compound  symmetry  system  method  remark  result
orthorhombic GaSrBO₄  Pnma, orthorhombic  -  MACE-MPA-0 (machine-learned potential)  -  wavenumber of the lowest-lying optical phonon at the Brillouin zone centre (negative if imaginary) -85.31 1/cm
BeCd5S4Te2  P3m1  -  PET-MAD-S 1.6 (machine-learned potential)  -  formation energy per atom -0.72 eV atom⁻¹
monoclinic AuAg₇  C2/m, monoclinic  -  r2SCAN meta-GGA  -  average distance from the Au site to its 12 nearest neighbors 2.906 Å
tetragonal VTaSi  P4/nmm, tetragonal  -  DFT-LDA  doubtful: it includes the strain energy of another functional's geometry  formation energy per atom -0.59 eV atom⁻¹
RbMg4Bi3  P4/mmm  -  DFT (PBEsol)  -  atomic volume 32.0 Å^3/atom
orthorhombic Cu₄Lu₃YC₄  Cmmm, orthorhombic  -  SevenNet-l3i5 (machine-learned potential)  -  bulk elastic modulus 131 GPa
MnBr3  R-3  no spin  r2SCAN+rVV10  -  calculated energy gap 0.00 eV
hexagonal Ba₃As₂Sb  P-62m, hexagonal  -  r2SCAN meta-GGA  -  hole effective mass (harmonic mean over directions) 0.692 mₑ; Hill-averaged shear modulus GH 15.83 GPa; Young's modulus (Voigt–Reuss–Hill average) 41.02 GPa; elastic stiffness coefficient c11 55.17 GPa; elastic stiffness coefficient c12 28.36 GPa
tetragonal Co₃CrV₄  P4/mmm, tetragonal  +2% biaxial strain in the (001) plane  r2SCAN meta-GGA  doubtful  density of states N(E) averaged over approximately EF ± 0.2 eV 0.667 states/eV per atom; DOS spin polarization near EF 69.54 %; largest local magnetic moment (spin contribution) 1.468 μB
monoclinic C₃H₃BrN₂O₃  P2₁/m, monoclinic  -1% biaxial strain in the (001) plane  r2SCAN+D3(BJ)  doubtful  hole effective mass (harmonic mean over directions) 2.728 mₑ
CI4  I-42m  -1.6% uniaxial strain along [110]  B3LYP  -  calculated energy gap 2.42 eV
cubic LaO₂  Fm-3m, cubic  -  HSEsol  -  density of states N(E) averaged over approximately EF ± 0.2 eV 1.545 states/eV per atom; average Fermi velocity 2.112 10⁵ m/s